Calculated properties

* Pd5SnSe2 (I4/mmm), +1.5% biaxial strain in the (001) plane: rVV10 average volume per atom 19 Å^3/atom
* TiNb3B4 (Pmm2, orthorhombic): HSE06 (remark: without LO-TO splitting) highest phonon wavenumber at q = 0 (without LO–TO splitting) 677 cm⁻¹